formula; space group; system; functional; remark; heat of formation [eV atom⁻¹]
Mg4BiSbP2O12; Amm2; -; SOGGA11; -; -1.99
Hf3TiS3Se5; Pm; -; rVV10; -; -1.37
monoclinic Ge2SnF8; C2/m, #12; two-dimensional crystal, 1 layer; LDA; doubtful: it includes the strain energy of another functional's geometry; -2.42
triclinic Pb4MgSe3S2; P1, #1; -; PET-MAD-S 1.6 (machine-learned potential); -; -0.83
Ti2MnSe4S2; C2/m; -; HSE06; doubtful: it includes the strain energy of another functional's geometry; -1.06
tetragonal Y2AgSn; P4/mmm, #123; -; PBEsol; -; -0.57
orthorhombic Au2ZnAl2; Pmmn, #59; -; r2SCAN; -; -0.37
ZrTiN2; P-3m1; -; HSE06; doubtful: it includes the strain energy of another functional's geometry; -1.78
orthorhombic PtNi5Al6; Cmmm, #65; -; HSE06; doubtful: it includes the strain energy of another functional's geometry; -0.79
In3Al2PSb4; R3m; -; PET-MAD-S 1.6 (machine-learned potential); -; -0.26
Ti5In; Amm2; -; r2SCAN+D3(BJ); -; -0.07
Sc5CN4; I4/m; -; TM; doubtful: it includes the strain energy of another functional's geometry; -1.64
monoclinic Cd2SnBr6; C2/m, #12; -; SOGGA; doubtful: it includes the strain energy of another functional's geometry; -0.94
orthorhombic AgSnInSe3; Cmcm, #63; -; r2SCAN+rVV10; -; -0.45
trigonal Pt2PdSn6; P-3m1, #164; -; HSE06; doubtful: it includes the strain energy of another functional's geometry; -0.50
orthorhombic ScTaN2O; Ima2, #46; -; r2SCAN; doubtful: it includes the strain energy of another functional's geometry; -2.07